Computed values

Within a mean-field microkinetic model on r²SCAN+rVV10//rev-vdW-DF2 (worse than guessing on published processes), thermal ALD of Cu onto Cu(111) with alternating Cu(P(CH3)3)(acac) and H2 pulses, precursor first (doses: 10 Pa for 2 s then 100 Pa for 10 s, with 5 s purges, acac: acetylacetonate) (remark: this model missed its lab check; the model has no sink for the precursor's carbon, so any that stays limits growth; unlimited, CVD-like growth from an endless supply of gas) is found to have a net Cu growth per cycle (100 °C) of 28000 atoms/nm².